Calculated properties

| Formula | Symmetry | System | Functional | Result |
|---|---|---|---|---|
| orthorhombic BiMn2O2(AsO4) | Pnma | transition: Néel | r2SCAN+U fit to orders | Curie-Weiss temperature from energy mapping -64 K |
| InV2O6 | P-1 | transition: Curie | r2SCAN fit to orders | Curie-Weiss temperature from energy mapping 63 K |
| inverse spinel nickel ferrite | Imma | transition: Curie | r2SCAN+U fit to orders | Curie-Weiss temperature from energy mapping -950 K; magnon bandwidth from energy mapping 129 meV; spin wave stiffness coefficient from exchange constants fitted to spin configurations 1283 meV Å² |
| trirutile Ta2VO6 | - | transition: Néel | r2SCAN fit to orders | Curie-Weiss temperature from energy mapping -68 K |